DFT results

Crystal & Symmetry & Functional & Result \\
\hline
hexagonal Zn4NiCa & P-6m2, No. 187 & PBEsol & N(E) within ~0.2 eV of EF 0.485 states/eV per atom; G_Hill 41.26 GPa; Young's modulus (Voigt–Reuss–Hill average) 106.7 GPa; elastic stiffness constant C11 124.1 GPa; elastic stiffness constant C12 53.10 GPa; elastic stiffness constant C13 64.86 GPa \\
rhombohedral Hf2B & R-3m, No. 166 & LDA & E_f -0.52 eV/atom \\